Computed values

| Compound | System | Theory | Remark | Result |
|---|---|---|---|---|
| the reaction Al(C2H5)(hfac)* → Al(hfac)* + C2H5* on Al/Cu-terminated θ-CuAl2(101) | hfac: hexafluoroacetylacetonate | rev-vdW-DF2 | this method missed its lab check | activation energy from the adsorbed reactant 0.82 eV |
| decomposition of adsorbed Al(Me-amd)Cl to adsorbed AlCl and adsorbed Me-amd on RuAl(110) terminated by both Al and Ru | Me-amd: N,N'-dimethylacetamidinate | r2SCAN+rVV10//rev-vdW-DF2 | the same calculation in rev-vdW-DF2 missed its lab check; the slab's lower magnetic state isn't used; the top lies below the separated reactants or products | activation energy from the adsorbed reactant 0.06 eV |
| Ir(CH2CHCH2)3* → Ir(CH2CHCH2)2(CH2CCH2)* + H* on Ir(111) precovered with 5.6 NH/nm² | in-plane cell area 1.61 nm² | optB88-vdW//rev-vdW-DF2 | the same calculation in rev-vdW-DF2 missed its lab check on clean surfaces' barriers; the layer has a lower arrangement that the search missed; the search may have missed a lower arrangement of the layer | activation energy from the adsorbed reactant 1.00 eV |
| reaction Al(N(CH3)2)2(hfac)* → Al(N(CH3)2)(hfac)* + N(CH3)2* on Al/Cu-terminated η2-CuAl(001) (axes b < c < a) | hfac: hexafluoroacetylacetonate | rev-vdW-DF2 | this method missed its lab check | activation energy from the adsorbed reactant 0.60 eV; transition-state energy relative to the gas-phase reactant -3.18 eV |
| scission of surface-bound CCHCHCO into surface-bound CHCHC and CO on Pt(111) | - | RPBE//rev-vdW-DF2 | - | activation energy from the adsorbed reactant 1.04 eV |
| Co(CH2CHCH2)(CO)3* → Co(CH2CHCH2)(CO)2* + CO* on CH2CHCH2-precovered (2.6 nm⁻²) Co/Si-terminated CoSi(100) | in-plane cell area 1.56 nm² | optB88-vdW//rev-vdW-DF2 | the same calculation in rev-vdW-DF2 missed its lab check on clean surfaces' barriers; the barrier may be too high, as the path starts above the reactants' lowest state | activation energy from the adsorbed reactant 0.87 eV |
| reaction Rh(MeCp)(chd)* → Rh(cyclo[CH2CHCHCHCHCH])(MeCp)* + H* on Rh(211) precovered with 7.9 NH per nm² | 1.78 nm² cell, chd: 1,3-cyclohexadiene | optB88-vdW//rev-vdW-DF2 | the same calculation in rev-vdW-DF2 missed its lab check on clean surfaces' barriers; the barrier may be too low, as DFT didn't follow the whole path | activation energy from the adsorbed reactant 2.10 eV; transition-state energy relative to the gas-phase reactant 0.88 eV |
| reaction SiHCl3* → SiHCl2* + Cl* on Si-terminated CoSi2(111) precovered with 6.3 CH2CHCH2 per nm² | in-plane cell area 1.12 nm² | rev-vdW-DF2 | this method missed its lab check on clean surfaces' barriers; the surface itself rearranges; the search may have missed a lower arrangement of the layer; the barrier may be too low, as DFT didn't follow the whole path | activation energy from the adsorbed reactant 3.49 eV; transition-state energy relative to the gas-phase reactant 3.06 eV |
| reaction dmap* → CH3N(CH3)CH2C(CH3)O* + H* on Ni/Si-terminated NiSi(111) precovered with 10.4 O per nm² | 1.16 nm² cell, dmap: 1-dimethylamino-2-propoxide | rev-vdW-DF2 | this method missed its lab check on clean surfaces' barriers; the surface itself rearranges; the layer rearranges into a lower form than its reference; the layer has a lower arrangement that the search missed; counts from the reactant's rearranged layer; the search may have missed a lower arrangement of the layer; may include a further rebuilding of the surface | activation energy from the adsorbed reactant 1.80 eV |
| reaction Ti(CH3CH(CH2)CH3)CpCl2* → Ti(CH3C(CH2)CH3)CpCl2* + H* on Al-terminated γ-TiAl(110) | - | optB88-vdW//rev-vdW-DF2 | the same calculation in rev-vdW-DF2 missed its lab check; the barrier may be far too high, as the path may not begin at the reactant's lowest pose; further bonds break past the saddle | activation energy from the adsorbed reactant 0.68 eV |
| the reaction HI* → H* + I* on Al/Co-terminated CoAl(110) precovered with 3.3 I per nm² | 0.91 nm² cell | optB88-vdW//rev-vdW-DF2 | the same calculation in rev-vdW-DF2 missed its lab check on clean surfaces' barriers; the saddle is mainly another motion than the bond's breaking | activation energy from the adsorbed reactant 0.02 eV; E_a of the reverse step, with the products adsorbed apart as the reference 2.41 eV |
| the reaction SiClI3* → SiI3* + Cl* on Mo/Si-terminated tetragonal MoSi2(110) | - | r2SCAN+rVV10//rev-vdW-DF2 | the same calculation in rev-vdW-DF2 missed its lab check | activation energy from the adsorbed reactant 0.57 eV; transition-state energy relative to the gas-phase reactant -2.43 eV |
| reaction Ru(dmbd)(CO)3* → Ru(dmbd)(CO)2* + CO* on Ru(0001) precovered with 7.5 NH per nm² | 1.59 nm² cell, dmbd: 2,3-dimethylbutadiene | r2SCAN+rVV10//rev-vdW-DF2 | the same calculation in rev-vdW-DF2 missed its lab check on clean surfaces' barriers; a ligand is bound by another atom than usual; the layer has a lower arrangement that the search missed | activation energy from the adsorbed reactant 0.17 eV |
| the reaction Cu(CH3NC(CH3)NCH2)* → Cu* + CH3NC(CH3)NCH2* on Cu(111) | - | rev-vdW-DF2 | this method missed its lab check | activation energy from the adsorbed reactant 0.29 eV |
| reaction Ni(CH2CHCH2)(Cp)* → Ni(Cp)* + CH2CHCH2* on Ni-terminated δ-Ni2Si(100) (axes b < a < c) precovered with 7.6 H per nm² | in-plane cell area 1.05 nm² | rev-vdW-DF2 | this method missed its lab check on clean surfaces' barriers; the layer rearranges into a higher form than its reference, and a lower one may exist; an adsorbate's ring lies on the surface, and has nearly left its metal; close to its periodic image, so may depend on the cell's size; a lower path may have been missed; only an estimate, as no saddle converged | activation energy from the adsorbed reactant 0.53 eV |
| Ta(CH3O)(NH2)* dissociation into Ta(NH2)* + CH3O* on the nitrogen-terminated (10-11) surface of ε-TaN | - | optB88-vdW//rev-vdW-DF2 | the same calculation in rev-vdW-DF2 missed its lab check | activation energy from the adsorbed reactant 0.87 eV |
| reaction MoO2(acac)2* → MoO2(CH3C(O)CC(CH3)O)(acac)* + H* on Mo(110) precovered with 14.3 Zn per nm² | 1.75 nm² cell, acac: acetylacetonate | RPBE//rev-vdW-DF2 | the reactant is unbound in this method, so this means little | activation energy from the adsorbed reactant 2.27 eV |
| surface reaction CH3CH2CH2* → CH3CH2CH* + H* on aluminum-terminated D023-ZrAl3(110) | - | rev-vdW-DF2 | this method missed its lab check | activation energy from the adsorbed reactant 1.27 eV |
| the reaction SiH2Cl2* → SiHCl2* + H* on Si-terminated MnP-type RhSi(011) (axes b < a < c) precovered with 4.4 PF3 per nm² | 1.58 nm² cell | r2SCAN+rVV10//rev-vdW-DF2 | the same calculation in rev-vdW-DF2 missed its lab check on clean surfaces' barriers | activation energy from the adsorbed reactant 0.20 eV; E_a of the reverse step, with the products adsorbed apart as the reference 0.65 eV; transition-state energy relative to the gas-phase reactant -0.15 eV |
| the reaction RhCl(CO)2* → RhCl(CO)* + CO* on Al/Rh-terminated RhAl(110) precovered with 4.0 C2H5 per nm² | 1.01 nm² cell | r2SCAN+rVV10//rev-vdW-DF2 | the same calculation in rev-vdW-DF2 missed its lab check on clean surfaces' barriers | activation energy from the adsorbed reactant 0.24 eV; transition-state energy relative to the gas-phase reactant -3.28 eV; transition-state energy relative to that on the clean surface, both referenced to the gas phase 0.21 eV |
| the reaction Sc(MeCp)3* → Sc(MeCp)2* + (MeCp)* on Al/Sc-terminated Al3Sc(111) precovered with 2.5 CH3CH(CH2)CH3 per nm² | 2.03 nm² cell | RPBE//rev-vdW-DF2 | the barrier may be too high, as the path starts above the reactants' lowest state; only an estimate, as no saddle converged; the reactant is unbound in this method, so this means little | activation energy from the adsorbed reactant 2.23 eV |
| the reaction NiO(iPr-dad)* → NiO* + iPr-dad* on Ni(111) | iPr-dad: 1,4-diisopropyl-1,4-diazabutadiene | r2SCAN+rVV10//rev-vdW-DF2 | the same calculation in rev-vdW-DF2 missed its lab check; its magnetic state may differ from rev-vdW-DF2's | activation energy from the adsorbed reactant 0.98 eV |
| the reaction Al(C2H5)* → Al* + C2H5* on Al-terminated NiAl(100) | - | RPBE//rev-vdW-DF2 | the barrier may be too low, as DFT didn't follow the whole path | activation energy from the adsorbed reactant 1.06 eV |
| MoO2Br2_ads → MoOBr2_ads + O_ads on silicon-terminated Mo5Si3(110) | - | rev-vdW-DF2 | this method missed its lab check; it probably has a faster way to split | activation energy from the adsorbed reactant 0.40 eV; transition-state energy relative to the gas-phase reactant -2.55 eV |
| the reaction CH4* → CH3* + H* on Si-terminated Mo3Si(110) precovered with 7.4 CH3 per nm² | 1.35 nm² cell | RPBE//rev-vdW-DF2 | the layer has a lower arrangement that the search missed; the barrier may be too high, as the path starts above the reactants' lowest state; the layer rearranges into a higher form than its reference, and a lower one may exist | activation energy from the adsorbed reactant 2.06 eV; transition-state energy relative to the gas-phase reactant 2.11 eV; transition-state energy relative to that on the clean surface, both referenced to the gas phase 0.72 eV |
| the reaction HF* → F* + H* on Al-terminated Al3Ti(110) precovered with 15.0 F per nm² | 1.4 nm² cell | r2SCAN+rVV10//rev-vdW-DF2 | the same calculation in rev-vdW-DF2 missed its lab check on clean surfaces' barriers; the surface itself rearranges; the layer rearranges into a lower form than its reference; the layer has a lower arrangement that the search missed; the barrier may be too high, as the path starts above the reactants' lowest state; counts from the reactant's rearranged layer; the top may be too high, as its layer is in a higher form than the reactant's; may include a further rebuilding of the surface; a lower path, on which other bonds change too, may exist; the saddle is mainly another motion than the bond's breaking | activation energy from the adsorbed reactant 1.73 eV |
| reaction Hf(N(CH3)2)3(Cp)* → Hf(N(CH3)2)2(Cp)* + N(CH3)2* on Si-terminated HfSi(210) (axes b < c < a) | - | RPBE//rev-vdW-DF2 | DFT didn't follow the whole path; the reactant is unbound in this method, so this means little | activation energy from the adsorbed reactant 0.63 eV |
| the reaction Ti(CH3)2Cp2* → Ti(CH3)Cp2* + CH3* on Si-terminated C54-TiSi2(111) precovered with 17.6 Ti per nm² | 1.82 nm² cell | rev-vdW-DF2 | this method missed its lab check on clean surfaces' barriers; the program warned about an electronic state; it may split as it lands; a lower path, on which other bonds change too, may exist; only an estimate, as no saddle converged | activation energy from the adsorbed reactant 0.47 eV |
| decomposition of adsorbed Hf(NH2)I to adsorbed HfI and adsorbed NH2 on Hf/N-terminated HfN(100) | - | RPBE//rev-vdW-DF2 | - | activation energy from the adsorbed reactant 1.57 eV |
| AlCl2_ads → AlCl_ads + Cl_ads on aluminum-terminated Ni2Al3(10-11) | - | rev-vdW-DF2 | this method missed its lab check | activation energy from the adsorbed reactant 0.18 eV |
| the reaction Si3H8* → SiH3SiHSiH3* + H* on Si-terminated NbSi2(10-12) precovered with 13.7 Si per nm² | 1.53 nm² cell | optB88-vdW//rev-vdW-DF2 | the same calculation in rev-vdW-DF2 missed its lab check on clean surfaces' barriers; the layer has a lower arrangement that the search missed | activation energy from the adsorbed reactant 0.67 eV; E_a of the reverse step, with the products adsorbed apart as the reference 1.69 eV; transition-state energy relative to the gas-phase reactant -0.04 eV |
| dissociation of adsorbed SiH4 into adsorbed SiH3 and H on O-covered, Si-terminated tetragonal WSi2(112) (14.5 O nm⁻²) | in-plane cell area 1.24 nm² | r2SCAN+rVV10//rev-vdW-DF2 | the same calculation in rev-vdW-DF2 missed its lab check on clean surfaces' barriers; the surface itself rearranges; the layer has a lower arrangement that the search missed; the barrier may be too high, as the path starts above the reactants' lowest state; the layer rearranges into a higher form than its reference, and a lower one may exist; may include a further rebuilding of the surface | activation energy from the adsorbed reactant 2.26 eV |